DFT results

1. non-crystalline Ga-Zn oxide of metal composition Ga:Zn = 5:1, Ga atom (bonded to 5 O; 3.73 Å from the defect) at an O vacancy holding one H (charge +1; as H on metal; the missing O was bonded to 3 Ga; nearest metals Ga at 1.8 Å, Ga at 1.8 Å, Ga at 2.0 Å, Zn at 2.9 Å and Ga at 3.0 Å): r²SCAN (remark: not checked against measurements; a learned potential made the glass; without the cell's charged background, about 0.2 eV higher per unit of positive charge; with the core hole its sign may differ) initial-state ΔBE(Ga 1s) vs. the Ga mean in the defect-free film -0.32 eV, initial-state Ga 1s core-level shift (CLS) from the same atom's binding energy in the pristine structure 0.04 eV